First-principles data

Compound & Symmetry & Method & Bulk modulus B [GPa] \\
\hline
Sr6TiO8 & Fm-3m & r2SCAN meta-GGA & 97.7 \\